DFT results

We ran r2SCAN on K₃Se₆Ta (P1) (without spin polarization) and found that its ΔH_f is -1.02 eV per atom.
When CaBe2N2 (I4/mcm) is calculated with r2SCAN, the ΔH_f is -1.25 eV per atom.
We ran r2SCAN on Cr₅LiSe₈ (R3m) and found that its ΔH_f is -0.82 eV per atom.
When NaBe2NF2 (P-3m1) is calculated with r2SCAN+rVV10, the ΔH_f is -2.34 eV per atom.
When tungsten mononitride (Pm3̄m) (without spin polarization) is calculated with r2SCAN, the ΔH_f is -0.48 eV per atom. Measurements on WN (δ, WC-type, P-6m2) find a formation enthalpy of -24.5 kJ/mol (298 K).
When CrFe₂GaO₆ (Pc) is calculated with r2SCAN+U, the ΔH_f is -1.97 eV per atom.
We ran r2SCAN+rVV10 on wurtzite-stannite Cu2ZnGeS4 (Pmn21) and found that its ΔH_f is -0.56 eV per atom.
We ran r2SCAN on WNi4Os3 (P-6m2) and found that its ΔH_f is 0.11 eV per atom.
We ran r2SCAN on AgCs₂F₆Hg (P4₂/mnm) and found that its ΔH_f is -2.14 eV per atom.
We ran r2SCAN+rVV10 on SrRhP (P-6m2) and found that its ΔH_f is -1.02 eV per atom.
We ran r2SCAN on NpO3 (R-3m) and found that its ΔH_f is -2.23 eV per atom.
We ran r2SCAN+U on AgCeCs₂I₆ (Fm3̄m) and found that its ΔH_f is -1.48 eV per atom.
We ran r2SCAN+U on Cl₆CrTc (R3) and found that its ΔH_f is -1.15 eV per atom.
We ran r2SCAN on As₂BaNiRu (P4/nmm) and found that its ΔH_f is -0.77 eV per atom.
When KMn2FeS4 (P2/c) is calculated with r2SCAN, the ΔH_f is -1.04 eV per atom.
We ran r2SCAN on Cs₂PtSn (Cmcm) and found that its ΔH_f is -0.25 eV per atom.